Computed values

Formula, Space group, Functional, Remark, Result
AuYO2, "R-3m, rhombohedral", r²SCAN, no self-trapped carrier was found, hole self-trapping energy 0.00 eV
SnHPO3, "P-1, triclinic", r²SCAN+rVV10, -, hole self-trapping energy 0.22 eV; self-trapped hole (STH) level above Ev 1.05 eV
Zr2O3(OH)2, P21/c, r²SCAN+rVV10, -, hole self-trapping energy 1.14 eV; self-trapped hole (STH) level above Ev 2.76 eV; O-site self-trapped hole (STH) level above the valence band edge 2.76 eV
ZnK2H4, "Pnma, orthorhombic", r²SCAN, -, hole self-trapping energy 0.78 eV; self-trapped hole (STH) level above Ev 2.11 eV
monoclinic WMgO4, -, r²SCAN, -, hole self-trapping energy 0.72 eV; self-trapped hole (STH) level above Ev 1.96 eV